Formula, Symmetry, Case, Functional, Result, measured
GeTe (germanium telluride), P2₁2₁2₁, "sheet, 2-layer", HLE17, electron affinity 4.89 eV, "GeTe (R3m): electron affinity 4.2 eV (2e+20 carriers per cm³, from Al-Al2O3-GeTe junction, tunnelling)"
CrGaSe₃, P1̄, "substitutional aluminum on the gallium site, 1 in every 6 substituted", r²SCAN+rVV10, net spin magnetic moment per cell 18 Bohr magnetons; largest atomic spin magnetic moment 3.048 Bohr magnetons, -
GdNbO₄ (gadolinium niobate), I4₁/a, "(1 0 1) surface, 9.4-Å-thick slab", HISS, VBM depth below vacuum 6.93 eV, -
SrNi₄O₈, R3̄m, "substitutional beryllium on the nickel site (site 1 of 2), 1 in every 8 substituted", DFT (PBEsol), density of electronic states g(E) within roughly 0.4 eV on either side of the Fermi level 0.522 states/eV per atom; spin polarization ratio near the Fermi energy 28.34 %; net spin magnetic moment per cell 1.711 Bohr magnetons; largest atomic spin magnetic moment 0.763 Bohr magnetons, -